First-principles data

[HSE06 hybrid DFT] PbSeO3 [P21/m]: theoretical band gap = 4.0 eV [measured: band gap = 3.17 eV]
[r2SCAN meta-GGA] NaCu4P2 [#136]: bulk modulus = 109 GPa
[HSE06+D3] tetragonal bismuth oxyiodide: net moment = 0.0 μB per atom
[r2SCAN meta-GGA] strontium fluoroiodide (SrIF) [#129]: static permittivity = 7
[HSE06 hybrid DFT] LiBaCoH6 [#160]: theoretical least direct gap = 4.36 eV
[r²SCAN+rVV10] tetragonal thallium indium diselenide: mean electron mass = 0.43 electron masses
[r²SCAN+rVV10] cubic antiperovskite Ca3SnN: volume = 23 Å³ per atom
[DFT (PBEsol)] Mg2PdPt [#139]: volume = 15 Å³ per atom
[HSE06 hybrid DFT] strontium amide (Sr(NH2)2) [#141]: theoretical band gap = 3.8 eV
[linear response in r²SCAN] BaIr2H7 [Cmmm]: electron-phonon coupling λ in r2SCAN = 0.42
[r²SCAN+rVV10 with independent particles and HSE06's gap] CuP4S3Br [#2]: electronic permittivity by independent particles = 5.89, Abbe number = 12.5, spread of the onset of absorption between polarisations = 0.13 eV, limiting solar efficiency of a film 500 nm thick = 3.0 %, absorption coefficient at 589 nm = 0.00 per μm
[at 1064 nm, r²SCAN carried to HSE06's gap by Miller's rule] CaZn(SCN)4 [#5], wavelength: 1064: largest phase-matched effective d at 1064 nm = 1.22 pm/V, phase-matched d²/n³ at 1064 nm = 0.32 pm²/V², powder's d at 1064 nm = 2.33 pm/V, largest d for like polarisations at 1064 nm = 3.61 pm/V